DFT results

Formula & Symmetry & Method & Calculated band gap E$_{g}$ [eV] \\
\hline
Cu2VSe3S & Cm & MS0 & 0.00 \\
Ca$_{3}$Ir$_{2}$Zn$_{3}$ & Cmcm, orthorhombic & r2SCAN+SOC & 0.00 \\